La2Zr2O7 (Fd-3m), holes in the valence band by HSE06 + SOC => thermopower at 900 K for a doping level of 1e+18 cm⁻³ 819 μV K⁻¹, thermopower at 900 K for a doping level of 1e+19 cm⁻³ 620 μV K⁻¹, thermopower at 900 K for a doping level of 1e+20 cm⁻³ 422 μV K⁻¹, thermopower at 900 K for a doping level of 1e+21 cm⁻³ 224 μV K⁻¹